Ga2AsSb in P3m1, (11-20) slab, 8.4 Å film; MACE-MPA-0 (machine-learned potential); γ_surf: 0.4 J/m2
GaAl4P3As2 in Imm2, (1 0 0) slab, 4.0 Å film; revPBE (remark: doubtful: it includes the strain energy of another functional's geometry); γ_surf: 0.5 J/m2
MgCd3O4 in Amm2, (0 1 0) slab, 4.3 Å film; PBE+D3(BJ) (remark: doubtful: it includes the strain energy of another functional's geometry); γ_surf: 2.2 J/m2
ScInN2 in R-3m, (11-20) slab, 6.5 Å film; r2SCAN (remark: doubtful: it includes the strain energy of another functional's geometry); γ_surf: 2.2 J/m2